Crystal; Symmetry; Theory; Remark; Average volume per atom [Å^3/atom]
ZrTiSnS6; P1; PET-OMat-S+D3(BJ) (machine-learned potential); -; 21.1
Ge2HfTa2; P4/mbm, No. 127; PET-MAD-S 1.6 (machine-learned potential); -; 17.1
Hf2N3Ti2; C2/m, No. 12; GGA-PBEsol; -; 11.8
Ba3MoO6; R-3; GGA-PBEsol; -; 17.9
AgBS2; C2/c, No. 15; HSE06; doubtful: it relaxed to a cell whose proportions differ from the given one's by over 8%; 21.6
AgIn2SbTe2; Cmc2_1, No. 36; HSE06; -; 34.9
Co3PdPt; R3m, No. 160; SevenNet-0 (machine-learned potential); -; 13.1
CMgN2; F222, No. 22; GGA-PBEsol; -; 14.0
Al2GaInO6; C2/c, No. 15; r²SCAN; -; 11.6
Al3GaLa; I4mm, No. 107; r²SCAN; -; 20.7
Au3Cu2; Immm, No. 71; r²SCAN; -; 15.2
Ca2Fe3RuSi2P2; C2; r²SCAN; -; 15.1
AlGa2InO6; R-3, No. 148; r²SCAN+D4; -; 10.4
Al2B4N5P; R3, No. 146; PET-MAD-S 1.6+D3(BJ) (machine-learned potential); -; 11.0
Cu3Pd2Y2; C2/m, No. 12; r²SCAN; -; 17.6
Al2GaHfZn3; C2/m, No. 12; r²SCAN+SOC; -; 17.8